Compound; Symmetry; Functional; Remark; Energy of mixing from Ni2Cu2Al3 and Ni2Cu2In3 in the I4mm structure [meV/atom]
orthorhombic InAl2Cu2Ni2; Amm2; HSE06; doubtful: it includes the strain energy of another functional's geometry; 44.13